We ran r²SCAN on Ni2Sb3 (R-3c) and found that its shear modulus is 40.3 GPa, its Young's modulus of elasticity is 107 GPa, its Poisson ratio is 0.32, its ρ is 8.13 g/cm^3, its bulk modulus B is 99.3 GPa and its universal anisotropy index (5G_V/GR + KV/KR − 6) is 0.17.